First-principles data

Calculations on Cd2 Li3 O6 Pt1 [C2/m, monoclinic] with DFT (r2SCAN) yield a Cd 4d electron count per atom (filled states) of 9.9, a centroid of the occupied Cd 4d PDOS (E_F = 0) of -6.87 eV, a Pt 5d electron count per atom (filled states) of 7.4, a centroid of the occupied Pt 5d PDOS (E_F = 0) of -4.07 eV, an O 2p electron count per atom (filled states) of 5.1 and a centroid of the occupied O 2p PDOS (E_F = 0) of -2.66 eV.
Calculations on In1 Nb1 Rh1 [Immm, orthorhombic] with DFT (r2SCAN) yield a Nb 4d electron count per atom (filled states) of 4.2, a centroid of the occupied Nb 4d PDOS (E_F = 0) of -2.32 eV, a Rh 4d electron count per atom (filled states) of 8.3, a centroid of the occupied Rh 4d PDOS (E_F = 0) of -2.70 eV, an In 5s electron count per atom (filled states) of 1.0 and a centroid of the occupied In 5s PDOS (E_F = 0) of -6.77 eV.
Calculations on C18H20Cu2I2N2O4S2 [P-1, triclinic] with r²SCAN+rVV10 yield a N 2p electron count per atom (filled states) of 2.9, a centroid of the occupied N 2p PDOS (E_VBM = 0) of -6.21 eV, a H 1s electron count per atom (filled states) of 0.6, a centroid of the occupied H 1s PDOS (E_VBM = 0) of -6.47 eV, a Cu 3d electron count per atom (filled states) of 9.8 and a centroid of the occupied Cu 3d PDOS (E_VBM = 0) of -1.33 eV.
Calculations on VNi4P16 [C2/c] with DFT (r2SCAN) yield a V 3d electron count per atom (filled states) of 4.2, a centroid of the occupied V 3d PDOS (E_F = 0) of -2.44 eV, a Ni 3d electron count per atom (filled states) of 8.7, a centroid of the occupied Ni 3d PDOS (E_F = 0) of -3.47 eV, a P 3p electron count per atom (filled states) of 3.4 and a centroid of the occupied P 3p PDOS (E_F = 0) of -5.11 eV.
Calculations on Au1 Ca2 Ge4 Pt3 [P-4m2, tetragonal] with DFT (r2SCAN) yield a Ge 4p electron count per atom (filled states) of 3.1 and a centroid of the occupied Ge 4p PDOS (E_F = 0) of -3.80 eV.
With DFT (r2SCAN), we obtain for Ca2NpS4 [Pbam] a Np 6d electron count per atom (filled states) of 2.3, a Np 5f electron count per atom (filled states) of 3.9, a centroid of the occupied Np 5f PDOS (E_VBM = 0) of -0.97 eV, a S 3p electron count per atom (filled states) of 4.9 and a centroid of the occupied S 3p PDOS (E_VBM = 0) of -2.35 eV.
Calculations on Ba2 Ir1 Zn1 [R3m, rhombohedral] with r²SCAN+rVV10 yield a Ba 5p electron count per atom (filled states) of 6.0, a centroid of the occupied Ba 5p PDOS (E_F = 0) of -14.07 eV, an Ir 5d electron count per atom (filled states) of 8.8, a centroid of the occupied Ir 5d PDOS (E_F = 0) of -2.04 eV, a Zn 3d electron count per atom (filled states) of 10 and a centroid of the occupied Zn 3d PDOS (E_F = 0) of -7.28 eV.
Calculations on silver antimony selenide (AgSbSe2) [Pnma, orthorhombic] with r²SCAN+rVV10 yield an Ag 4d electron count per atom (filled states) of 9.8, a centroid of the occupied Ag 4d PDOS (E_VBM = 0) of -3.32 eV, a Sb 5s electron count per atom (filled states) of 1.9, a centroid of the occupied Sb 5s PDOS (E_VBM = 0) of -8.50 eV, a Sb 5p electron count per atom (filled states) of 2.5 and a Se 4p electron count per atom (filled states) of 4.6.
With DFT (r2SCAN), we obtain for Mn1 Rh2 Zn1 [Fm-3m, cubic] a Mn 3d electron count per atom (filled states) of 5.5, a centroid of the occupied Mn 3d PDOS (E_F = 0) of -2.74 eV, a Rh 4d electron count per atom (filled states) of 8.6, a centroid of the occupied Rh 4d PDOS (E_F = 0) of -2.41 eV, a Zn 3d electron count per atom (filled states) of 10 and a centroid of the occupied Zn 3d PDOS (E_F = 0) of -6.84 eV.
With DFT (r2SCAN), we obtain for Ge1 Ni3 Si2 Ti3 [P-62m, hexagonal] a Ti 3d electron count per atom (filled states) of 3.0, a centroid of the occupied Ti 3d PDOS (E_F = 0) of -2.17 eV, a Ni 3d electron count per atom (filled states) of 8.8, a centroid of the occupied Ni 3d PDOS (E_F = 0) of -2.39 eV, a Ge 4s electron count per atom (filled states) of 1.4 and a centroid of the occupied Ge 4s PDOS (E_F = 0) of -9.72 eV.
Calculations on Al1 Ga2 La1 Pd1 [I-4m2, tetragonal] with DFT (r2SCAN) yield a Ga 4s electron count per atom (filled states) of 1.0, a centroid of the occupied Ga 4s PDOS (E_F = 0) of -6.83 eV, a Ga 4p electron count per atom (filled states) of 2.3, a centroid of the occupied Ga 4p PDOS (E_F = 0) of -2.66 eV, an Al 3p electron count per atom (filled states) of 2.1 and a centroid of the occupied Al 3p PDOS (E_F = 0) of -3.40 eV.
Calculations on Nb5Ni4P4 [I4/m] with DFT (r2SCAN) yield a Nb 4d electron count per atom (filled states) of 4.4, a centroid of the occupied Nb 4d PDOS (E_F = 0) of -3.06 eV, a Ni 3d electron count per atom (filled states) of 8.8, a centroid of the occupied Ni 3d PDOS (E_F = 0) of -2.39 eV, a P 3p electron count per atom (filled states) of 3.6 and a centroid of the occupied P 3p PDOS (E_F = 0) of -5.52 eV.
With DFT (r2SCAN), we obtain for Nb2 Si1 V3 [P6_3/mmc, hexagonal] a Nb 4d electron count per atom (filled states) of 4.3, a centroid of the occupied Nb 4d PDOS (E_F = 0) of -1.77 eV, a V 3d electron count per atom (filled states) of 4.0, a centroid of the occupied V 3d PDOS (E_F = 0) of -1.46 eV, a Si 3p electron count per atom (filled states) of 3.0 and a centroid of the occupied Si 3p PDOS (E_F = 0) of -3.54 eV.
Calculations on MgSn [R-3m] with DFT (r2SCAN) yield a Sn 5s electron count per atom (filled states) of 1.8, a centroid of the occupied Sn 5s PDOS (E_F = 0) of -7.23 eV, a Sn 5p electron count per atom (filled states) of 3.4 and a centroid of the occupied Sn 5p PDOS (E_F = 0) of -2.72 eV.
Calculations on Mg2RhZn [Pm] with DFT (r2SCAN) yield a Rh 4d electron count per atom (filled states) of 8.9, a centroid of the occupied Rh 4d PDOS (E_F = 0) of -2.27 eV, a Zn 3d electron count per atom (filled states) of 10 and a centroid of the occupied Zn 3d PDOS (E_F = 0) of -7.48 eV.
Calculations on C30H32N2O8 [P-1, triclinic] with r²SCAN+rVV10 yield a N 2p electron count per atom (filled states) of 3.4 and a centroid of the occupied N 2p PDOS (E_VBM = 0) of -6.40 eV.
Calculations on Cs4 F3 H1 [Pm-3m, cubic] with r²SCAN+rVV10 yield a Cs 5p electron count per atom (filled states) of 5.9, a centroid of the occupied Cs 5p PDOS (E_VBM = 0) of -8.57 eV, a H 1s electron count per atom (filled states) of 1.6, a centroid of the occupied H 1s PDOS (E_VBM = 0) of -0.94 eV, a F 2p electron count per atom (filled states) of 5.8 and a centroid of the occupied F 2p PDOS (E_VBM = 0) of -3.67 eV.
Calculations on ytterbium disilicate (Yb2Si2O7) [C2/m, monoclinic] with DFT (r2SCAN) yield an Yb 5d electron count per atom (filled states) of 1.1, a centroid of the occupied Yb 5d PDOS (E_VBM = 0) of -3.13 eV, an Yb 4f electron count per atom (filled states) of 13, a centroid of the occupied Yb 4f PDOS (E_VBM = 0) of -1.23 eV, a Si 3p electron count per atom (filled states) of 0.9 and a centroid of the occupied Si 3p PDOS (E_VBM = 0) of -4.34 eV.
With DFT (r2SCAN), we obtain for zinc oxide (ZnO) [R3m, rhombohedral] a Zn 3d electron count per atom (filled states) of 9.9, a centroid of the occupied Zn 3d PDOS (E_VBM = 0) of -4.63 eV, an O 2p electron count per atom (filled states) of 5.4 and a centroid of the occupied O 2p PDOS (E_VBM = 0) of -3.14 eV.
With DFT (r2SCAN), we obtain for Ba3 Cu1 Ga2 [C2/c, monoclinic] a Ba 5p electron count per atom (filled states) of 6.0, a centroid of the occupied Ba 5p PDOS (E_F = 0) of -14.28 eV, a Cu 3d electron count per atom (filled states) of 9.8, a centroid of the occupied Cu 3d PDOS (E_F = 0) of -2.96 eV, a Ga 4s electron count per atom (filled states) of 1.4 and a centroid of the occupied Ga 4s PDOS (E_F = 0) of -6.07 eV.
Calculations on Y2FeIr4Ge3 [P-4m2] with DFT (r2SCAN) yield an Y 4d electron count per atom (filled states) of 2.0, a centroid of the occupied Y 4d PDOS (E_F = 0) of -2.82 eV, a Fe 3d electron count per atom (filled states) of 6.5, a centroid of the occupied Fe 3d PDOS (E_F = 0) of -3.38 eV, an Ir 5d electron count per atom (filled states) of 8.1 and a centroid of the occupied Ir 5d PDOS (E_F = 0) of -3.20 eV.
Calculations on Al2 Cr1 Rh4 Sc1 [P4/mmm, tetragonal] with DFT (r2SCAN) yield an Al 3p electron count per atom (filled states) of 2.2 and a centroid of the occupied Al 3p PDOS (E_F = 0) of -3.71 eV.
Calculations on C16H12AgClN2O4S [P-1, triclinic] with r²SCAN+rVV10 yield an Ag 4d electron count per atom (filled states) of 9.8, a centroid of the occupied Ag 4d PDOS (E_VBM = 0) of -1.71 eV, a C 2p electron count per atom (filled states) of 2.8, a centroid of the occupied C 2p PDOS (E_VBM = 0) of -4.84 eV, an O 2p electron count per atom (filled states) of 4.7 and a centroid of the occupied O 2p PDOS (E_VBM = 0) of -3.35 eV.
With DFT (r2SCAN), we obtain for HoCoGe2 [Cmcm] a Ge 4p electron count per atom (filled states) of 2.9 and a centroid of the occupied Ge 4p PDOS (E_F = 0) of -3.57 eV.